Computed values

r²SCAN predicts that trigonal Na2CoAgH6 in P-3m1, No. 164 has an energy above the convex hull of 32 meV per atom, a cohesion energy of 2.55 eV atom⁻¹ and a mass density of 3.25 g cm⁻³.